DFT-PBE predicts that cubic SrF2 (Fm-3m) (remark: without LO-TO splitting) has a highest zone-center phonon of 270 cm⁻¹. When it is measured, the highest zone-centre phonon is 383 cm⁻¹ (fluorite, 300 K).

DFT (r2SCAN) predicts that antifluorite K2Te has a lattice constant a of 8.180 Å. In experiments on it, a = 8.15 Å (fluorite, X-ray diffraction).